Calculated properties

- layered hexagonal AlN (layers constrained to be planar) with 16.7% of the cations replaced by B atoms that fill adjacent basal planes one after another, Al40B8N48 supercell, zero stress: r²SCAN (remark: not checked against measurements) a 3.182 Å, c 4.496 Å
- one Mo atom filling a monovacancy 2.2 Å beneath the Ir(111) surface: rev-vdW-DF2 (remark: this method missed its lab check on pure metals) Mo_Ir defect formation energy with chemical potentials from solid Mo and solid Ir -1.72 eV, segregation energy ΔE_seg referenced to a like site 4.4 Å beneath the surface (negative values favour this site) -0.44 eV
- (010) surface of YF3, reaction Y* + 3 F* + 2 H(Me2amd)(g) → Y vacancy + YF(Me2amd)2(g) + 2 HF(g) (Me2amd = N,N'-dimethylacetamidinate) at a top Y atom (originally bonded to 8 F), lateral cell area of 1.66 nm²: RPBE//r²SCAN+rVV10 (remark: r2SCAN+rVV10 missed its lab check on which materials etch) ΔE_rxn per atom removed (overall reaction) 4.33 eV
- polar orthorhombic (Pca21) Hf0.5Zr0.5O2 with La on 6.25% of the cation sites, Si on 3.12% of the cation sites and compensating vacancies on 1.56% of the O sites, stress-free, one quasi-random Zr15Hf14La2SiO63 cell, uniform polarization reversal with oxygen crossing the cation planes, through Pbcm: r²SCAN+rVV10 (remark: includes an atom's hop to another site) mean anion shift relative to the cation sublattice 0.753 Å, anion effective charge Z_eff averaged over its displacement -2.03 e
- amorphous Si2N2O, one triplet O2 molecule, at one cell's lowest site, centred 2.62 Å from the nearest atom of the undisturbed glass, closest contact O to O 2.67 Å: r²SCAN+rVV10 (remark: not checked against measurements; a learned potential made the glass; the search can miss sites where the gas takes an electron or reacts) solution energy E_sol (gas-phase reference, negative = bound) -0.04 eV, zero-point energy (ZPE) contribution to the energy of solution 0.04 eV
- bare Si(100), with buckled dimers (p(2×2)), surface Si atom (bonded to 3 Si, and to B of the adsorbate; 0.3 Å below the adsorbate-free surface's top heavy atom) beside reacted BF3 (split into BF2 (on Si) and F (on Si)), coverage 0.85 per nm²: r²SCAN+rVV10 (remark: other products may be lower) min. Si-Si bond distance 2.36 Å, longest Si–Si bond 2.40 Å, length of the Si-B bond to the adsorbed species 2.03 Å
- hafnium rhodium germanide HfRhGe [Pnma], r2SCAN-optimized geometry with lattice parameters b < a < c: r²SCAN + Boltzmann transport with a constant mean free path (remark: this method missed its lab check; the bands' parts of the mean Hall coefficient nearly cancel, so unequal scattering could change even its sign) effective carrier density derived from the magnitude of the averaged Hall coefficient at 295 K 7.88 ×10²² cm⁻³, Hall mobility per nm of mean free path at 295 K 0.479 cm²/Vs
- LiAl [Fd-3m], randomly placed Li vacancies, 6.2 per 100 lattice sites, or 12% of the Li sites, atoms at rest, averaged over directions: PBEsol + Kubo-Greenwood (remark: not checked against measurements; over 15% unsure, as the sampled cells differ; the extrapolation to zero broadening is over 20% unsure; the cells have too few levels near the Fermi level for a sure extrapolation; unreliable and perhaps mostly an artifact, as the method gives even the perfect crystal a sizable resistivity) residual resistivity ρ0 11.8 uOhm cm, concentration-normalised residual resistivity of the defects 1.9 μΩ cm per % of sites
- a-In–Ga–Zn–O with cation ratio In:Ga:Zn = 4:2:3, O atom (bonded to 1 In, 2 Ga and 1 Zn at 1.96 to 2.40 Å), quenched, defect-free, sample ID 5: r²SCAN (remark: such values missed their lab check; a learned potential made the glass) ¹⁷O quadrupole coupling C_Q (eQV_zz/h) -2.16 MHz, electric field gradient asymmetry parameter 0.71
- reaction Ni(acac)2* → Ni(acac)* + acac* on Al/Ni-terminated NiAl(110) precovered with 12.2 Al per nm², 1.64 nm² cell, acac: acetylacetonate: RPBE//rev-vdW-DF2 (remark: an adsorbed state may be short-lived; the barrier may be far too high, as the path may not begin at the reactant's lowest pose; the saddle has no imaginary mode on a rigid slab; the saddle is mainly another motion than the bond's breaking; the top lies below the separated reactants or products) activation barrier relative to the adsorbed reactant -0.26 eV
- amorphous form of In2O3, In atom (bonded to 5 O; to 6 O without the defect; 2.74 Å from the defect) at an O vacancy (charge +2; the missing O was bonded to 4 In; nearest metals In at 2.1 Å, In at 2.2 Å, In at 2.3 Å, In at 2.7 Å and In at 3.5 Å): r²SCAN (remark: not checked against measurements; a learned potential made the glass; the structure isn't a minimum in HSE06; includes a lasting rearrangement of the glass; without the cell's charged background, about 0.2 eV higher per unit of positive charge; with the core hole its sign may differ) initial-state In 1s core-level shift (CLS) from the mean In binding energy in the defect-free film -0.16 eV, initial-state ΔBE(In 1s) vs. the same atom without the defect -0.13 eV
- a-Al2O3 with an areal fluorine density of 7.2×10¹⁴ cm⁻², reaction Al(OCH3)2* + F* → Al vacancy + AlF(OCH3)2(g) at a top Al atom (originally bonded to 2 O and 2 F), lateral cell area of 1.11 nm²: ωB97M-V//r²SCAN+rVV10 (remark: not checked against measurements; one patch of a glass that a learned potential made; the surface is metastable, as it has a lower form) energy change on desorption of the etch product 3.55 eV
- H abstraction from NH3* by Me-amd* yielding NH2* and HMe-amd* on the (111) surface of copper, HMe-amd: N,N'-dimethylacetamidine, Me-amd: N,N'-dimethylacetamidinate: RPBE//rev-vdW-DF2 transition-state energy relative to the separately adsorbed reactants 0.93 eV
- gas-phase dissociative electron attachment e⁻ + Si(NEt2)(OMe)3 → Si(NEt2)(OMe)2 + OCH3⁻: ωB97M-V//ωB97X-D3(BJ) (remark: not checked against measurements) thermochemical reaction threshold ΔE(0 K) 3.84 eV
- rutile GeO2, As(Ge), 1E20 defects/cc, defect charge +1, free-carrier scattering off: HSE06 (partly with r²SCAN force constants) + T-matrix and Boltzmann transport (remark: the same calculation in r2SCAN missed its lab check on dopants that give free carriers; the defect's scattering is probably a little low; the change in the bonds probably reaches beyond the atoms calculated) 300 K lattice thermal conductivity k⊥c 41.7 W/(m K), lattice thermal conductivity along the c axis at 300 K 68.2 W/(m K)
- La-doped polar orthorhombic ZrO2 (Pca2₁) with La on 6.25% of cation sites and charge-compensating vacancies on 1.56% of O sites, stress-free boundary conditions, one quasirandom Zr30La2O63 simulation cell, whole-cell polarization switching that swaps polar and spacer layers: r²SCAN+rVV10 (remark: not checked against measurements) polarization reversal barrier 36.9 meV per formula unit, energy of the polarization-reversed state with respect to the starting state, for a fixed dopant arrangement 27.3 meV per formula unit, spontaneous polarization Ps (half the switched charge along c) 45.2 μC/cm²